| Compound | Case | Theory | B-I bond distance (bond that forms during the reaction) [angstrom] | Bond order (Mayer) of the B–I bond formed on going from reactants to products |
|---|---|---|---|---|
| the transition state of the gas-phase ligand exchange TiI4 + BCl3 → TiClI3 + BCl2I | singlet path, step 1 of 2 | ωB97X-D3(BJ) | 2.68 | 0.39 |